titanium iridium nickel silicide (Ti₃Ir₂NiSi₃) (P6̄2m) was studied in DFT-PBEsol, where its C33 equals 288.2 GPa, its C44 equals 92.17 GPa, its Voigt-Reuss-Hill Poisson ratio ν_VRH equals 0.336, its longitudinal sound speed in the polycrystalline material equals 5.906 km s⁻¹, its shear sound speed (polycrystalline) equals 2.935 km s⁻¹ and its θD^el equals 410.4 K. copper zinc tungsten arsenide (CuZn₂WAs₄) (I4̄2m) was studied in DFT-PBEsol, where its C33 equals 81.80 GPa, its C44 equals 1.24 GPa and its Voigt-Reuss-Hill Poisson ratio ν_VRH equals 0.472. intermetallic LaCoAl₆ (P4/mmm) was studied in DFT-PBEsol, where its C33 equals 165.5 GPa, its C44 equals 57.17 GPa, its Voigt-Reuss-Hill Poisson ratio ν_VRH equals 0.242, its longitudinal sound speed in the polycrystalline material equals 6.401 km s⁻¹, its shear sound speed (polycrystalline) equals 3.732 km s⁻¹ and its θD^el equals 468.1 K. Within DFT-PBEsol, Y2PtAl3 (R-3m) is found to have a C33 of 196.4 GPa, a C44 of 58.99 GPa, a directionally averaged bare plasma frequency of 4.086 eV, a basal-plane Drude plasma energy ħω_p of 3.911 eV, a Drude ħω_p (c-axis component) of 4.415 eV and a mean ρ0 × λ over crystal directions of 15.02 10⁻¹⁶ Ω m². Within DFT-PBEsol, barium tungsten oxide (Ba₂WO₄) (I4/mmm) is found to have a C33 of 207.6 GPa, a C44 of 41.05 GPa, a Voigt-Reuss-Hill Poisson ratio ν_VRH of 0.306, a longitudinal sound speed in the polycrystalline material of 5.222 km s⁻¹, a shear sound speed (polycrystalline) of 2.759 km s⁻¹ and a θD^el of 371.1 K. PCl3 (P63) was studied in DFT (LDA), where its C33 equals 14.77 GPa, its C44 equals 8.38 GPa and its Voigt-Reuss-Hill Poisson ratio ν_VRH equals 0.293. Within HISS, gold iridium oxide (AuIrO₂) (P6₃/mmc) is found to have a C33 of 418.9 GPa, a C44 of 35.01 GPa, a Voigt-Reuss-Hill Poisson ratio ν_VRH of 0.367, a longitudinal sound speed in the polycrystalline material of 4.696 km s⁻¹, a shear sound speed (polycrystalline) of 2.154 km s⁻¹ and a θD^el of 307.8 K. Within DFT-PBEsol, intermetallic MgCu₅ (P6/mmm) is found to have a C33 of 236.2 GPa, a C44 of 46.46 GPa, a directionally averaged bare plasma frequency of 6.864 eV, a basal-plane Drude plasma energy ħω_p of 6.384 eV, a Drude ħω_p (c-axis component) of 7.735 eV and a mean ρ0 × λ over crystal directions of 9.235 10⁻¹⁶ Ω m². Within DFT-PBEsol, Bi2O2ClI (P4mm) is found to have a C33 of 19.84 GPa, a C44 of 13.91 GPa, a Voigt-Reuss-Hill Poisson ratio ν_VRH of 0.230, a longitudinal sound speed in the polycrystalline material of 2.811 km s⁻¹, a shear sound speed (polycrystalline) of 1.664 km s⁻¹ and a θD^el of 197.4 K. Within DFT-PBEsol, CsMgN₃O₆ (R3) is found to have a C33 of 63.58 GPa, a C44 of 14.27 GPa, a Voigt-Reuss-Hill Poisson ratio ν_VRH of 0.283, a longitudinal sound speed in the polycrystalline material of 3.958 km s⁻¹, a shear sound speed (polycrystalline) of 2.176 km s⁻¹ and a θD^el of 303.6 K. Within DFT-PBEsol, tin silicide (SnSi₅) (I4̄m2) is found to have a C33 of 133.3 GPa, a C44 of 60.82 GPa, a Voigt-Reuss-Hill Poisson ratio ν_VRH of 0.240, a hardness (Vickers, empirical estimate) of 7.728 GPa, a longitudinal sound speed in the polycrystalline material of 6.801 km s⁻¹ and a shear sound speed (polycrystalline) of 3.975 km s⁻¹. Within DFT-PBEsol, sodium rhenium chloride (NaReCl₆) (R3̄) is found to have a C33 of 29.26 GPa, a C44 of 4.32 GPa, a largest atomic spin magnetic moment of 1.254 Bohr magnetons, a Voigt-Reuss-Hill Poisson ratio ν_VRH of 0.304, a longitudinal sound speed in the polycrystalline material of 1.776 km s⁻¹ and a shear sound speed (polycrystalline) of 0.943 km s⁻¹. Within DFT-HSE06, YLaAl2Si2 (P-3m1) is found to have a C33 of 100.5 GPa, a C44 of 71.53 GPa, a Voigt-Reuss-Hill Poisson ratio ν_VRH of 0.203, a longitudinal sound speed in the polycrystalline material of 6.179 km s⁻¹, a shear sound speed (polycrystalline) of 3.773 km s⁻¹ and a θD^el of 446.7 K. Within AM05, Cd₂Zn₂STe₃ (P3m1) is found to have a C33 of 96.50 GPa, a C44 of 13.19 GPa, a Voigt-Reuss-Hill Poisson ratio ν_VRH of 0.362, a longitudinal sound speed in the polycrystalline material of 3.587 km s⁻¹, a shear sound speed (polycrystalline) of 1.669 km s⁻¹ and a θD^el of 182.9 K. LaSi₂NbO₈ (I4̄m2) was studied in DFT-r2SCAN, where its C33 equals 449.2 GPa, its C44 equals 55.80 GPa, its Voigt-Reuss-Hill Poisson ratio ν_VRH equals 0.336, its longitudinal sound speed in the polycrystalline material equals 7.607 km s⁻¹, its shear sound speed (polycrystalline) equals 3.779 km s⁻¹ and its θD^el equals 553.7 K. Sc3PdAl3Si2 (P-62m) was studied in DFT-PBEsol, where its C33 equals 200.9 GPa, its C44 equals 99.71 GPa, its Voigt-Reuss-Hill Poisson ratio ν_VRH equals 0.231, its longitudinal sound speed in the polycrystalline material equals 7.187 km s⁻¹, its shear sound speed (polycrystalline) equals 4.250 km s⁻¹ and its θD^el equals 547.5 K. cesium rubidium sodium antimonide (CsRb₂Na₃Sb₂) (R3̄m) was studied in DFT-PBEsol, where its C33 equals 26.30 GPa, its C44 equals 7.43 GPa, its Voigt-Reuss-Hill Poisson ratio ν_VRH equals 0.275, its longitudinal sound speed in the polycrystalline material equals 2.513 km s⁻¹, its shear sound speed (polycrystalline) equals 1.399 km s⁻¹ and its θD^el equals 133.5 K. gallium tin iodide (Ga₂SnI₆) (R3) was studied in PBEsol+D3(BJ), where its C33 equals 33.20 GPa, its C44 equals 9.77 GPa and its Voigt-Reuss-Hill Poisson ratio ν_VRH equals 0.309. Within DFT-PBEsol, RbGaPH (P6₃mc) is found to have a C33 of 54.36 GPa, a C44 of 26.45 GPa, a Voigt-Reuss-Hill Poisson ratio ν_VRH of 0.226, a longitudinal sound speed in the polycrystalline material of 4.523 km s⁻¹, a shear sound speed (polycrystalline) of 2.691 km s⁻¹ and a θD^el of 321.5 K. Within DFT-PBEsol, scandium lutetium aluminum oxide (Sc₂LuAlO₆) (R3̄) is found to have a C33 of 234.1 GPa, a C44 of 64.43 GPa, a Voigt-Reuss-Hill Poisson ratio ν_VRH of 0.267, a longitudinal sound speed in the polycrystalline material of 7.009 km s⁻¹, a shear sound speed (polycrystalline) of 3.951 km s⁻¹ and a θD^el of 581.3 K. Within DFT-PBEsol, calcium nickel boride (CaNi₃B) (P4mm) is found to have a C33 of 214.1 GPa, a C44 of 43.01 GPa, a Voigt-Reuss-Hill Poisson ratio ν_VRH of 0.340, a longitudinal sound speed in the polycrystalline material of 5.893 km s⁻¹, a shear sound speed (polycrystalline) of 2.901 km s⁻¹ and a θD^el of 420.8 K. Within DFT-PBEsol, ZrIr2In (P4/mmm) is found to have a C33 of 338.6 GPa, a C44 of 79.47 GPa, a directionally averaged bare plasma frequency of 4.480 eV, a basal-plane Drude plasma energy ħω_p of 2.654 eV, a Drude ħω_p (c-axis component) of 6.792 eV and a mean ρ0 × λ over crystal directions of 14.95 10⁻¹⁶ Ω m². Within SG4, strontium scandium antimonide (SrScSb) (I4/mmm) is found to have a C33 of 88.35 GPa, a C44 of 24.61 GPa, a Voigt-Reuss-Hill Poisson ratio ν_VRH of 0.250, a longitudinal sound speed in the polycrystalline material of 4.202 km s⁻¹, a shear sound speed (polycrystalline) of 2.427 km s⁻¹ and a θD^el of 259.9 K. Within DFT-PBEsol, Nb₄WC₂N₃ (P6̄m2) is found to have a C33 of 837.8 GPa, a C44 of 215.6 GPa, a Voigt-Reuss-Hill Poisson ratio ν_VRH of 0.243, a longitudinal sound speed in the polycrystalline material of 8.009 km s⁻¹, a shear sound speed (polycrystalline) of 4.666 km s⁻¹ and a θD^el of 699.6 K.